Computed values

With ωB97M-V/C-PCM//B3LYP-D4, we obtain for the aqueous reaction HOOCCOOH + Sn(OH)3(OGa(OH)2(H2O)) → Sn(OH)3(OC(O)(C(O)(OH))) + Ga(OH)3(H2O) (undissociated solutes at 1 mol L⁻¹ in pure water, no explicit solvent molecules) (remark: checked against only a few measurements) a reaction free energy at 25 °C of 0.0 kJ/mol.

Calculations on H2SO4 + SiF2(OH)(OSiH3) = SiF2(OH)(OS(O)2(OH)) + SiH3(OH) (aqueous, forward reaction) (undissociated solutes at 1 mol L⁻¹ in pure water, no explicit solvent molecules) with DLPNO-CCSD(T)/CBS//B3LYP-D4 plus ωB97M-V/SMD solvation (remark: checked against only a few measurements) yield a reaction free energy at 25 °C of 40.1 kJ/mol.

Calculations on the aqueous reaction HBr + GaCl2(PH2)(H2O) → PH3 + GaBrCl2(H2O) (undissociated molecules at 1 mol/L in pure water, no explicit solvent) with LC-ωPBE-D3(BJ)/SMD//B3LYP-D4 (remark: checked against only a few measurements) yield a reaction free energy at 25 °C of -73.7 kJ/mol.

With r²SCAN-D4/SMD//B3LYP-D4, we obtain for H2O2 + Si(OH)(GeH3)(SiH3)2 → H2O + Si(OH)(GeH3)(SiH3)(OSiH3) (in water) (undissociated solutes at 1 mol L⁻¹ in pure water, no explicit solvent molecules) (remark: checked against only a few measurements) a reaction free energy at 25 °C of -505.3 kJ/mol.

With r²SCAN-D4/SMD//B3LYP-D4, we obtain for Si(CH3)(OSiH3)3 + H2O2 → Si(CH3)(OOH)(OSiH3)2 + SiH3(OH) (in water) (undissociated solutes at 1 mol L⁻¹ in pure water, no explicit solvent molecules) (remark: checked against only a few measurements) a reaction free energy at 25 °C of 25.3 kJ/mol.

Calculations on the aqueous reaction H2O2 + Nb(O)(OH)2(ONb(O)(OH)2) → Nb(O)(OH)3 + Nb(O)(OH)2(OOH) (undissociated molecules at 1 mol/L in pure water, no explicit solvent) with r²SCAN-D4/SMD//B3LYP-D4 (remark: checked against only a few measurements) yield a reaction free energy at 25 °C of 11.1 kJ/mol.

With DLPNO-CCSD(T)/CBS//B3LYP-D4 plus ωB97M-V/SMD solvation, we obtain for the reaction between H2O2 and Zn(OH)(OSn(OH)3)(H2O)2 in water yielding Zn(OH)(OOH)(H2O)2 and Sn(OH)4 (undissociated solutes at 1 mol L⁻¹ in pure water, no explicit solvent molecules) (remark: checked against only a few measurements) a reaction free energy at 25 °C of 4.6 kJ/mol.

With ωB97M-V/SMD//B3LYP-D4, we obtain for H2O2 + GeH(GeH3)3 → H2O + Ge(OH)(GeH3)3 (in water) (undissociated solutes at 1 mol L⁻¹ in pure water, no explicit solvent molecules) (remark: checked against only a few measurements) a reaction free energy at 25 °C of -348.3 kJ/mol and a ΔE_elec of reaction of -363.6 kJ/mol.

With PBE0-D3(BJ)/SMD//B3LYP-D4, we obtain for the aqueous reaction HF + Sn(OH)2(CH3)(OSn(OH)2(CH3)) → SnF(OH)2(CH3) + Sn(OH)3(CH3) (undissociated molecules at 1 mol/L in pure water, no explicit solvent) (remark: checked against only a few measurements; the continuum hydrates HF too weakly) a reaction free energy at 25 °C of -45.8 kJ/mol.

With DLPNO-CCSD(T)/CBS//B3LYP-D4 plus ωB97M-V/SMD solvation, we obtain for the aqueous reaction CH3COOH + Si(OH)3(NH2) → Si(OH)3(OC(O)(CH3)) + NH3 (undissociated molecules at 1 mol/L in pure water, no explicit solvent) (remark: checked against only a few measurements) a reaction free energy at 25 °C of -22.3 kJ/mol.

Calculations on the aqueous reaction H2O + Si(OH)2(NHSiH3)(OP(O)(OH)2) → SiH3(NH2) + Si(OH)3(OP(O)(OH)2) (undissociated molecules at 1 mol/L in pure water, no explicit solvent) with PBE0-D3(BJ)/SMD//B3LYP-D4 (remark: checked against only a few measurements) yield a reaction free energy at 25 °C of -31.5 kJ/mol.

With LC-ωPBE-D3(BJ)/SMD//B3LYP-D4, we obtain for the aqueous reaction HF + SiH2(OH)(AsH2) → SiH2F(OH) + AsH3 (undissociated molecules at 1 mol/L in pure water, no explicit solvent) (remark: checked against only a few measurements; the continuum hydrates HF too weakly) a reaction free energy at 25 °C of -107.5 kJ/mol.

Calculations on the process HF + Ti(OH)2(OOH)(NHTi(OH)3) → TiF(OH)2(OOH) + Ti(OH)3(NH2) in the aqueous phase (undissociated solutes at 1 mol L⁻¹ in pure water, no explicit solvent molecules) with ωB97M-V/C-PCM//B3LYP-D4 (remark: checked against only a few measurements) yield a reaction free energy at 25 °C of -94.2 kJ/mol.

Calculations on the process H2O + Si(OH)3(OGa(OH)2(H2O)) → Si(OH)4 + Ga(OH)3(H2O) in the aqueous phase (undissociated solutes at 1 mol L⁻¹ in pure water, no explicit solvent molecules) with ωB97M-V/SMD//B3LYP-D4 (remark: checked against only a few measurements) yield a reaction free energy at 25 °C of 10.3 kJ/mol and a ΔE_elec of reaction of 36.3 kJ/mol.

Calculations on H2O + SiH2(OH)(AsH2) → SiH2(OH)2 + AsH3 (in water) (undissociated solutes at 1 mol L⁻¹ in pure water, no explicit solvent molecules) with DLPNO-CCSD(T)/CBS//B3LYP-D4 plus ωB97M-V/SMD solvation (remark: checked against only a few measurements) yield a reaction free energy at 25 °C of -79.4 kJ/mol.

Calculations on H2O + Ge(OH)3(SiH3) → Ge(OH)4 + SiH4 (in water) (undissociated solutes at 1 mol L⁻¹ in pure water, no explicit solvent molecules) with ωB97M-V/C-PCM//B3LYP-D4 (remark: checked against only a few measurements) yield a reaction free energy at 25 °C of -35.8 kJ/mol.

Calculations on the aqueous reaction H2O2 + SiH(OH)(SiH3)2 → H2O + Si(OH)2(SiH3)2 (undissociated molecules at 1 mol/L in pure water, no explicit solvent) with r²SCAN-D4/SMD//B3LYP-D4 (remark: checked against only a few measurements) yield a reaction free energy at 25 °C of -425.9 kJ/mol.

Calculations on the aqueous reaction HF + H16OSi10 (SMILES O[SiH]1[SiH]2[SiH2][SiH]3[SiH2][SiH]([SiH2]2)[SiH2][SiH]1[SiH2]3) → H17FOSi10 (SMILES O[SiH](F)[SiH]1[SiH2][SiH]2[SiH2][SiH2][SiH2][SiH]([SiH2]2)[SiH2]1) (undissociated solutes at 1 mol L⁻¹ in pure water, no explicit solvent molecules) with DLPNO-CCSD(T)/CBS//B3LYP-D4 plus ωB97M-V/SMD solvation (remark: checked against only a few measurements; the continuum hydrates HF too weakly) yield a reaction free energy at 25 °C of -83.5 kJ/mol.

Calculations on the aqueous reaction HOOCCOOH + In(OH)2(OGa(OH)2(H2O))(H2O) → In(OH)2(OC(O)(C(O)(OH)))(H2O) + Ga(OH)3(H2O) (undissociated molecules at 1 mol/L in pure water, no explicit solvent) with ωB97M-V/C-PCM//B3LYP-D4 (remark: checked against only a few measurements) yield a reaction free energy at 25 °C of 2.2 kJ/mol.

Calculations on the aqueous reaction HF + Si(OH)3(OSiF2(OSi(OH)3)) → Si(OH)4 + Si(OH)3(OSiF3) (undissociated solutes at 1 mol L⁻¹ in pure water, no explicit solvent molecules) with ωB97M-V/C-PCM//B3LYP-D4 (remark: checked against only a few measurements) yield a reaction free energy at 25 °C of -12.8 kJ/mol.

Calculations on the aqueous reaction H3PO4 + SiF2(OH)(NHSiH3) → SiH3(NH2) + SiF2(OH)(OP(O)(OH)2) (undissociated molecules at 1 mol/L in pure water, no explicit solvent) with LC-ωPBE-D3(BJ)/SMD//B3LYP-D4 (remark: checked against only a few measurements) yield a reaction free energy at 25 °C of -8.5 kJ/mol.

With ωB97M-V/SMD//B3LYP-D4, we obtain for HF + GeH(GeH3)(SiH3)2 → GeHF(GeH3)(SiH3) + SiH4 (in water) (undissociated solutes at 1 mol L⁻¹ in pure water, no explicit solvent molecules) (remark: checked against only a few measurements; the continuum hydrates HF too weakly) a reaction free energy at 25 °C of -29.2 kJ/mol and a ΔE_elec of reaction of -18.7 kJ/mol.

Calculations on CH3C(O)OOH + SiH(SiH3)2(OSiH3) → CH3COOH + SiH(SiH3)(OSiH3)2 (in water) (undissociated solutes at 1 mol L⁻¹ in pure water, no explicit solvent molecules) with PBE0-D3(BJ)/SMD//B3LYP-D4 (remark: checked against only a few measurements) yield a reaction free energy at 25 °C of -502.1 kJ/mol.

With PBE0-D3(BJ)/SMD//B3LYP-D4, we obtain for CH3C(O)OOH + SiH(OH)3 → CH3COOH + Si(OH)4 (in water) (undissociated solutes at 1 mol L⁻¹ in pure water, no explicit solvent molecules) (remark: checked against only a few measurements) a reaction free energy at 25 °C of -441.1 kJ/mol.